## Be$_3$ZnCd$_2$Se$_3$Te$_3$(10$\bar{1}$0) surface (P31m), slab thickness = 18.3 Å
GGA-PBEsol results
surface energy: 0.34 J/m2

## RbIrTe$_2$(11$\bar{2}$0) surface (R$\bar{3}$m), slab thickness = 10.3 Å
r²SCAN results
surface energy: 0.56 J/m2

## WMo$_2$Ge$_4$Si$_2$(010) surface (Fmm2), slab thickness = 12.1 Å
HSE results
remark: doubtful: it includes the strain energy of another functional's geometry
surface energy: 1.98 J/m2

## YB$_4$(101) surface (P4/mbm), slab thickness = 5.2 Å
GGA-PBEsol results
surface energy: 2.51 J/m2

## beta-PbO$_2$(110) surface, slab thickness = 3.5 Å
optB88-vdW results
surface energy: 1.04 J/m2

## PdNi5 (P-6m2), (11-20) surface, 3.8 Å film
HISS results
remark: doubtful: it includes the strain energy of another functional's geometry
surface energy: 1.17 J/m2

## hcp Ba(0001) surface (P6$_3$/mmc), slab thickness = 7.1 Å
r²SCAN results
surface energy: 0.33 J/m2

## Pt$_2$CuAl(100) surface (I4/mmm), slab thickness = 6.0 Å
SOGGA results
surface energy: 2.28 J/m2

## VCr2 (Cmcm), (010) surface, 18.2 Å film
PET-OMat-S (machine-learned potential) results
surface energy: 2.98 J/m2

## K2SiH6 (P-3m1), (11-20) surface, 5.3 Å film
PET-OMAD-S (machine-learned potential) results
surface energy: 0.38 J/m2

## TaPd$_2$Cu(110) surface (P4/mmm), slab thickness = 10.0 Å
sX-LDA results
remark: doubtful: it includes the strain energy of another functional's geometry
surface energy: 1.80 J/m2

## Ag$_2$SeO$_4$(001) surface (Fddd), slab thickness = 6.3 Å
HISS results
remark: doubtful: it includes the strain energy of another functional's geometry
surface energy: 0.31 J/m2